Calculated properties

| Formula | Space group | System | experimental value | Method | Result |
|---|---|---|---|---|---|
| cubic Co7Ge6Ti4 | Im-3m | - | - | PBEsol | a-axis lattice constant 7.570 Å |
| α-AuTi | - | Zr dopant on a Ti site, 1/16 substitution | - | PBE | a-axis lattice constant 3.363 Å; cell length c 6.128 Å; average distance from the dopant site to its 14 nearest neighbors 3.045 Å; atomic volume change ΔΩ/Ω_0 1.188 % |
| monoclinic HfS2Te2Zr | Pm | - | - | r2SCAN+D3(BJ) | a-axis lattice constant 6.573 Å; cell parameter along the b axis 3.792 Å; cell length c 13.03 Å; β angle of the conventional unit cell 90.44 ° |
| AlCl4Cr3O4 | - | 2D slab | - | PBEsol | a-axis lattice constant 3.807 Å; cell parameter along the b axis 6.310 Å; separation of the outermost nuclei along the surface normal 5.032 Å |
| orthorhombic PbS2Sn | Amm2 | - | - | r2SCAN | a-axis lattice constant 4.168 Å; cell parameter along the b axis 4.131 Å; cell length c 11.86 Å |
| monoclinic AlAsInP | Pm | - | - | PBE | a-axis lattice constant 5.836 Å; cell parameter along the b axis 4.124 Å; cell length c 12.38 Å |
| trigonal CuInSSe | P3m1 | - | - | PBE | a-axis lattice constant 4.057 Å; cell length c 6.632 Å |
| cubic MnV | Pm-3m | Mo dopant on a Mn site, 12.5% Mo-doped | - | PBE | a-axis lattice constant 2.903 Å; average distance from the dopant site to its 8 nearest neighbors 2.541 Å; atomic volume change ΔΩ/Ω_0 3.277 % |
| orthorhombic Co2Fe5 | Fmmm | Pt dopant on a Co site, biaxial ε_∥ = +1.2% in (001) ({110} in cubic indices), 12.5% Pt | - | PBE | a-axis lattice constant 2.871 Å; cell parameter along the b axis 4.078 Å; cell length c 28.18 Å; average distance from the dopant site to its 8 nearest neighbors 2.525 Å; atomic volume change ΔΩ/Ω_0 0.973 % |
| orthorhombic Ge4Si2Ta3 | C222 | - | - | PBEsol | a-axis lattice constant 4.889 Å; cell parameter along the b axis 8.461 Å; cell length c 6.680 Å; volumetric mass density 10.69 g/cm3; mean NN distance 2.603 Å; avg. distance from Ta to its 10 NNs 2.752 Å |
| hexagonal tin carbide | P6_3mc | N dopant on a C site (site 2 of 2), 25% N-doped | - | PBEsol | a-axis lattice constant 3.580 Å; cell length c 11.59 Å; average distance from the dopant site to its 4 nearest neighbors 2.181 Å; atomic volume change ΔΩ/Ω_0 0.985 % |
| rhombohedral ordered In0.5Al0.5As | R3m | Zn dopant on an In site, in-plane biaxial strain of -1.2%, (0001) orientation (pseudocubic {111}), 1-in-7 substitution | - | PBE | a-axis lattice constant 4.156 Å; cell length c 20.68 Å; average distance from the dopant site to its 4 nearest neighbors 2.469 Å; atomic volume change ΔΩ/Ω_0 -0.407 % |
| GaAlBAs3 | C2221 | Hg substituting for B, 1 in 4 | - | PBE | a-axis lattice constant 5.498 Å; cell parameter along the b axis 16.77 Å; cell length c 5.540 Å; average distance from the dopant site to its 4 nearest neighbors 2.580 Å; atomic volume change ΔΩ/Ω_0 6.481 % |
| 1T-titanium diselenide | P-3m1 | - | a = 3.548, c = 5.998 Å (CdI2 type), density = 5.26 g/cm³ (hexagonal) | rev-vdW-DF2 | a-axis lattice constant 3.522 Å; cell length c 6.015 Å; volumetric mass density 5.288 g/cm3; mean NN distance 2.554 Å; mean interlayer spacing ⟨d⟩ 6.014 Å |
| monoclinic AlBMo | C2/c | vanadium dopant on a Mo site, 1/10 substitution | - | r2SCAN | a-axis lattice constant 3.194 Å; cell parameter along the b axis 13.97 Å; cell length c 3.091 Å; average distance from the dopant site to its 6 nearest neighbors 2.300 Å; atomic volume change ΔΩ/Ω_0 -0.596 % |
| trigonal ordered Ga0.5Al0.5N | P3m1 | C dopant on a N site (next to 1 Al and 3 Ga), 1/16 substitution | - | PBEsol | a-axis lattice constant 3.146 Å; cell length c 10.27 Å; average distance from the dopant site to its 4 nearest neighbors 1.953 Å; atomic volume change ΔΩ/Ω_0 0.792 % |